{"formula": "MgHg2(100) surface", "sg": "I4/mmm, tetragonal", "case": "7.8 Å thick film", "xc": "DFT-PBEsol", "WF [eV]": 4.07}